First-principles data

optB88-vdW//r2SCAN+rVV10 predicts that the reaction O-H* + MoO2Br2 → O-MoOBr2(OH)* on amorphous Al2O3 with 7.2×10¹⁴ OH/cm² (surface cell area 1.11 nm²) (remark: r2SCAN+rVV10 missed its lab check on barriers; includes a surface proton's move; one patch of a glass that a learned potential made; the slab has a lower form) has a reaction barrier from the adsorbed state of 0.89 eV.
rev-vdW-DF2//r2SCAN+rVV10 gives the reaction O-Hf(NEtMe)3* + AcOH → O-Hf(NEtMe)2(OAc)* + HNEtMe (co-reactant's ligand exchange; following O-H* + Hf(NEtMe)4 → O-Hf(NEtMe)3* + HNEtMe; the grafted Hf is bonded to one O and one OH of the surface) on SiO2(101) surface (α-cristobalite) bearing 4.9 OH/nm² as single silanols (1.63 nm² supercell) (remark: r2SCAN+rVV10 missed its lab check on barriers; a higher saddle may lie on the way; the saddle may be that of another motion) an energy barrier measured from the adsorbed state of 0.63 eV and an apparent activation energy (TS relative to the separated reactants) of -0.16 eV.
RPBE//r2SCAN+rVV10 predicts that the etch step (*Si)SiBr3 + H2O(g) → *SiH + SiBr3(OH)(g) (H2O breaking the last Si-Si back bond) on H/Si(111) at a coverage of one H on every top-layer Si atom (cell area 1.15 nm²) (remark: r2SCAN+rVV10 missed its lab check on barriers) has an activation energy Ea with respect to the adsorbed reactant state of 1.72 eV, an E(TS) − E(separated reactants) of 1.79 eV, an Ea,rev (from adsorbed products) of 2.71 eV and an effective activation energy Ea,eff (largest rise from any state to any subsequent state, desorption included) of 1.79 eV.
rev-vdW-DF2//r2SCAN+rVV10 gives the etch step (*N)2SiF2 + CHF3(g) → (*N)SiF3 + *N(CHF2) (CHF3 breaking the Si-N back bond; once the site has reacted with 1 HF) on amorphous Si3N4 with 4.3 × 10¹⁴ F/cm² and 4.3 × 10¹⁴ NH/cm² (Si site, starting coordination 2 F (1.58, 1.58 Å) + 2 N (1.72, 1.74 Å), rupture of the 1.72 Å bond, lateral cell area 1.16 nm²) (remark: r2SCAN+rVV10 missed its lab check on barriers; its edge-sharing tetrahedra may be unusually reactive; one patch of a glass that a learned potential made; one site of one small amorphous model; the surface is metastable, as it has a lower form) an activation energy Ea with respect to the adsorbed reactant state of 2.86 eV, an E(TS) − E(separated reactants) of 2.49 eV, a reverse activation barrier of 3.11 eV and a ΔE‡_overall (maximum of Ej − Ei with state j after state i) of 2.86 eV.
RPBE//r2SCAN+rVV10 predicts that the etch step (*Ge)2(*SiCl)GeCl + HCl(g) → (*Ge)(*SiCl)GeCl2 + *GeH (HCl breaking the Ge-Ge back bond) on (100)-oriented Si0.5Ge0.5 with a 2×1 surface whose dimer atoms each carry one Cl (target Ge bound before the step to Cl at 2.16 Å, Si at 2.47 Å and two Ge neighbours at 2.44 and 2.45 Å, 2.45 Å bond severed, in-plane cell area 1.22 nm²) (remark: r2SCAN+rVV10 missed its lab check on barriers; a lower path may exist; one random arrangement of the alloy) has an activation energy Ea with respect to the adsorbed reactant state of 2.15 eV, an E(TS) − E(separated reactants) of 2.21 eV, a reverse activation barrier of 1.17 eV and a ΔE‡_overall (maximum of Ej − Ei with state j after state i) of 2.21 eV.
r2SCAN+rVV10 gives the etch step *Hf + *OH + HF(g) → *Hf-F + H2O(g) (HF turning OH into H2O) on aminated m-HfO2(001) with 3.8 bridging NH2 and 3.8 bridging OH per nm² (1.06 nm² supercell) (remark: not checked against measurements; the surface is metastable, as it has a lower form) an energy barrier from the adsorbed state of 0.05 eV and an energy of the transition state relative to the isolated reactants of -0.44 eV.
RPBE//r2SCAN+rVV10 gives the etch step *AlF + *N + HF(g) + HF(g) → *AlF-F + *N-H + HF(g) (HF splitting its H-F bond over AlF and N, with a second HF as the proton's relay) on AlN(10-10) surface with one terminal Al-F bond per top-layer Al and one terminal N-H bond per top-layer N (cell area 0.93 nm²) (remark: not checked against measurements; a higher saddle may lie on the way; the saddle covers only a later part of the step) an activation energy Ea with respect to the adsorbed reactant state of 1.95 eV and an E(TS) − E(separated reactants) of 1.63 eV.
rev-vdW-DF2//r2SCAN+rVV10 predicts that the reaction MoO2Br2 → MoOBr2* + O* on bare Mo(110) slab (surface cell area 1.12 nm²) (remark: r2SCAN+rVV10 missed its lab check on barriers; a higher saddle may lie on the way; a structure isn't fully relaxed; an unconfirmed saddle; the adsorbed molecule has a nearly broken bond) has a reaction barrier from the adsorbed state of 0.10 eV.
RPBE//r2SCAN+rVV10 gives the reaction SiH3(g) + H* → SiH4(g) (abstraction by a radical) at a surface C atom at a step's edge on H-covered 4H-SiC(0001) with bilayer steps (2.62 nm² cell) (remark: r2SCAN+rVV10 missed its lab check on barriers; a barrierless path may exist) an energy barrier measured from the adsorbed state of 0.76 eV, an apparent activation energy (TS relative to the separated reactants) of 0.84 eV, an Ea,rev (from adsorbed products) of 0.35 eV and an Ea,overall incl. desorption (largest energy increase from any state to a later one) of 0.84 eV.
HSE06-D3(BJ)//r2SCAN+rVV10 predicts that the etch step (*Ge)2(*GeH)GeH + HBr(g) → (*Ge)2GeHBr + *GeH2 (HBr breaking the Ge-Ge dimer bond) on Ge(100)(2×1) with two H atoms per dimer (one on each Ge) (cell area 1.28 nm²) (remark: r2SCAN+rVV10 missed its lab check on barriers; a lower path may exist) has an activation energy Ea with respect to the adsorbed reactant state of 1.25 eV, an E(TS) − E(separated reactants) of 1.03 eV, a reverse activation barrier of 1.82 eV and a ΔE‡_overall (maximum of Ej − Ei with state j after state i) of 1.25 eV.
RPBE//r2SCAN+rVV10 gives the reaction O-AlMe(OiPr)* + H2O → O-Al(OH)(OiPr)* + CH4 (co-reactant's ligand exchange; following O-H* + AlMe2(OiPr) → O-AlMe(OiPr)* + CH4; the grafted Al is bonded to two O of the surface) on a-InGaZnO4 surface, OH coverage 6.9 nm⁻² (1.16 nm² supercell) (remark: r2SCAN+rVV10 missed its lab check on barriers; one patch of a glass that a learned potential made) an energy barrier measured from the adsorbed state of 1.09 eV, an apparent activation energy (TS relative to the separated reactants) of 0.85 eV and an Ea,rev (from adsorbed products) of 2.03 eV.